Calculated properties

When Sr2Pt3ZnSn4 (P-4m2, no. 115) is calculated with r2SCAN, the Pt–Sn nearest-neighbor distance is 2.66 Å, the Zn–Sn nearest-neighbor distance is 2.72 Å and the Sr–Sn nearest-neighbor distance is 3.49 Å.